First-principles data

compound; space group; expt.; functional; result
C12H12FeN10O2; P2_1/c; -; r2SCAN+rVV10 shifted to the HSE06 gap; "n_∞ 1.90; electronic dielectric constant 3.60; RI at 589 nm 1.98; long-wavelength birefringence 0.567; birefringence (λ = 589 nm) 0.687; Abbe number 10"
barium manganese sulfide BaMnS3; C2/c; -; r2SCAN shifted to the HSE06 gap; "n_∞ 3.11; electronic dielectric constant 9.68; RI at 589 nm 3.67; long-wavelength birefringence 0.371; birefringence (λ = 589 nm) 0.878; E_onset (direct absorption, α = 1/μm) 0.97 eV"
Rb2UI5Cl; I4mm; -; r2SCAN+U shifted to the HSE06 gap; "n_∞ 1.86; electronic dielectric constant 3.47; RI at 589 nm 1.93; long-wavelength birefringence 0.043; birefringence (λ = 589 nm) 0.058; E_onset (direct absorption, α = 1/μm) 2.69 eV"
cubic potassium hexahydridosilicate; -; -; r2SCAN shifted to the HSE06 gap; "n_∞ 1.69; electronic dielectric constant 2.85; RI at 589 nm 1.72; Abbe number 30; E_onset (direct absorption, α = 1/μm) 4.46 eV; calculated offset of the absorption onset above the band gap 1.35 eV"
rubidium yttrium cobalt chloride RbYCo2Cl8; C2/m; -; r2SCAN+U+rVV10 shifted to the HSE06 gap; "n_∞ 1.70; electronic dielectric constant 2.88; RI at 589 nm 1.72; long-wavelength birefringence 0.038; birefringence (λ = 589 nm) 0.043; Abbe number 36"
Cs2GeCl4; I4/mmm; -; r2SCAN+rVV10 shifted to the HSE06 gap; "n_∞ 1.99; electronic dielectric constant 3.98; RI at 589 nm 2.43; long-wavelength birefringence 0.209; birefringence (λ = 589 nm) 0.744; E_onset (direct absorption, α = 1/μm) 2.13 eV"
Ba2CaBi2 intermetallic; Cmc2_1; -; r2SCAN shifted to the HSE06 gap with spin–orbit coupling; "n_∞ 2.99; electronic dielectric constant 8.92; RI at 589 nm 3.70; long-wavelength birefringence 0.045; birefringence (λ = 589 nm) 0.524; E_onset (direct absorption, α = 1/μm) 1.19 eV"
barium tantalum nitride Ba2TaN3; C2/c; -; r2SCAN shifted to the HSE06 gap; "n_∞ 2.36; electronic dielectric constant 5.59; RI at 589 nm 2.50; long-wavelength birefringence 0.058; birefringence (λ = 589 nm) 0.063; Abbe number 12"
Ca2AsCl; C2/c; -; r2SCAN+rVV10 shifted to the HSE06 gap; "n_∞ 2.36; electronic dielectric constant 5.58; RI at 589 nm 2.66; long-wavelength birefringence 0.064; birefringence (λ = 589 nm) 0.212; E_onset (direct absorption, α = 1/μm) 2.31 eV"
terbium erbium silver sulfide TbErAg2S4; Cmm2; -; r2SCAN shifted to the HSE06 gap; "n_∞ 2.58; electronic dielectric constant 6.67; RI at 589 nm 2.78; long-wavelength birefringence 0.083; birefringence (λ = 589 nm) 0.082; E_onset (direct absorption, α = 1/μm) 2.77 eV"
lanthanum magnesium nickel oxide La2MgNiO6; C2/m; -; r2SCAN+U shifted to the HSE06 gap; "n_∞ 2.35; electronic dielectric constant 5.54; RI at 589 nm 2.51; long-wavelength birefringence 0.032; birefringence (λ = 589 nm) 0.040; Abbe number 10"
cerium actinium oxide CeAc3O6; R-3; -; r2SCAN+U shifted to the HSE06 gap; "n_∞ 1.90; electronic dielectric constant 3.62; RI at 589 nm 1.94; long-wavelength birefringence 0.002; birefringence (λ = 589 nm) 0.007; E_onset (direct absorption, α = 1/μm) 3.33 eV"
In2PoSe2; I4_1md; -; r2SCAN+rVV10 shifted to the HSE06 gap; "n_∞ 2.65; electronic dielectric constant 7.00; RI at 589 nm 3.00; long-wavelength birefringence 0.041; birefringence (λ = 589 nm) 0.006; E_onset (direct absorption, α = 1/μm) 1.86 eV"
Fr2NbSCl5; I4mm; -; r2SCAN+rVV10 shifted to the HSE06 gap; "n_∞ 1.96; electronic dielectric constant 3.83; RI at 589 nm 2.04; long-wavelength birefringence 0.173; birefringence (λ = 589 nm) 0.231; Abbe number 14"
hilgardite-4M (Ca2B5O9Cl·H2O); -; refractive index 1.636 (hilgardite, at 589 nm, single listed value); r2SCAN shifted to the HSE06 gap; "n_∞ 1.64; electronic dielectric constant 2.69; RI at 589 nm 1.65; long-wavelength birefringence 0.029; birefringence (λ = 589 nm) 0.029; Abbe number 74"
magnesium nickel oxide Mg2NiO3; C2/m; -; r2SCAN+U shifted to the HSE06 gap; "n_∞ 1.82; electronic dielectric constant 3.30; RI at 589 nm 1.84; long-wavelength birefringence 0.004; birefringence (λ = 589 nm) 0.005; Abbe number 48"
YbReSi2O7; C2; -; r2SCAN shifted to the HSE06 gap; "n_∞ 2.54; electronic dielectric constant 6.45; RI at 589 nm 1.69; long-wavelength birefringence 1.425; birefringence (λ = 589 nm) 0.770; E_onset (direct absorption, α = 1/μm) 0.87 eV"
SrFeO3; C2/m; -; r2SCAN+U shifted to the HSE06 gap; "n_∞ 1.91; electronic dielectric constant 3.63; RI at 589 nm 1.96; long-wavelength birefringence 0.095; birefringence (λ = 589 nm) 0.101; Abbe number 21"
rubidium potassium sodium bromide RbKNaBr3; P2_1/m; -; r2SCAN+rVV10 shifted to the HSE06 gap; "n_∞ 1.62; electronic dielectric constant 2.64; RI at 589 nm 1.65; long-wavelength birefringence 0.006; birefringence (λ = 589 nm) 0.006; Abbe number 37"
lead protactinium fluoride PbPaF6; Fm-3m; -; r2SCAN shifted to the HSE06 gap; "n_∞ 1.44; electronic dielectric constant 2.07; RI at 589 nm 1.45; Abbe number 55; E_onset (direct absorption, α = 1/μm) 5.86 eV; calculated offset of the absorption onset above the band gap 2.33 eV"
C12H19N3O2; P-1; -; r2SCAN+rVV10 shifted to the HSE06 gap; "n_∞ 1.63; electronic dielectric constant 2.65; RI at 589 nm 1.64; long-wavelength birefringence 0.155; birefringence (λ = 589 nm) 0.167; Abbe number 53"
EuHf(AsO4)2; C2; -; r2SCAN shifted to the HSE06 gap; "n_∞ 1.83; electronic dielectric constant 3.35; RI at 589 nm 2.02; long-wavelength birefringence 0.090; birefringence (λ = 589 nm) 0.189; E_onset (direct absorption, α = 1/μm) 2.25 eV"
BiMn2O2(AsO4); Pnma; -; r2SCAN+U shifted to the HSE06 gap; "n_∞ 1.96; electronic dielectric constant 3.86; RI at 589 nm 2.01; long-wavelength birefringence 0.065; birefringence (λ = 589 nm) 0.076; Abbe number 27"
RaGdAgTe3; Cmcm; -; r2SCAN+rVV10 shifted to the HSE06 gap; "n_∞ 2.79; electronic dielectric constant 7.80; RI at 589 nm 3.17; long-wavelength birefringence 0.085; birefringence (λ = 589 nm) 0.189; E_onset (direct absorption, α = 1/μm) 1.77 eV"
Ca2ZnO2Br2; I4/mmm; -; r2SCAN+rVV10 shifted to the HSE06 gap; "n_∞ 1.90; electronic dielectric constant 3.62; RI at 589 nm 1.94; long-wavelength birefringence 0.020; birefringence (λ = 589 nm) 0.023; Abbe number 39"
Sr2DyBiO6; R-3; -; r2SCAN shifted to the HSE06 gap; "n_∞ 1.98; electronic dielectric constant 3.91; RI at 589 nm 2.03; long-wavelength birefringence 0.027; birefringence (λ = 589 nm) 0.027; Abbe number 25"
SrLaSbTe; R3m; -; r2SCAN+rVV10 shifted to the HSE06 gap; "n_∞ 3.01; electronic dielectric constant 9.04; RI at 589 nm 3.52; long-wavelength birefringence 0.119; birefringence (λ = 589 nm) 0.125; E_onset (direct absorption, α = 1/μm) 1.47 eV"
potassium protactinium bromide K2PaBr6; P2_1/c; -; r2SCAN+rVV10 shifted to the HSE06 gap; "n_∞ 1.73; electronic dielectric constant 2.98; RI at 589 nm 1.75; long-wavelength birefringence 0.010; birefringence (λ = 589 nm) 0.011; Abbe number 39"
LiMg3(PO4)(P2O7); Pnma; -; r2SCAN shifted to the HSE06 gap; "n_∞ 1.57; electronic dielectric constant 2.48; RI at 589 nm 1.58; long-wavelength birefringence 0.001; birefringence (λ = 589 nm) 0.001; Abbe number 89"
BaCa2F6; C2/m; -; r2SCAN shifted to the HSE06 gap; "n_∞ 1.41; electronic dielectric constant 1.98; RI at 589 nm 1.41; long-wavelength birefringence 0.007; birefringence (λ = 589 nm) 0.007; Abbe number 92"
bismuth indium selenide BiIn2Se4; I4/m; -; r2SCAN+rVV10 shifted to the HSE06 gap; "n_∞ 2.87; electronic dielectric constant 8.21; RI at 589 nm 3.28; long-wavelength birefringence 0.285; birefringence (λ = 589 nm) 0.684; E_onset (direct absorption, α = 1/μm) 1.74 eV"
FrGeCl3; R3m; -; r2SCAN+rVV10 shifted to the HSE06 gap; "n_∞ 2.00; electronic dielectric constant 3.99; RI at 589 nm 2.12; long-wavelength birefringence 0.041; birefringence (λ = 589 nm) 0.054; E_onset (direct absorption, α = 1/μm) 2.64 eV"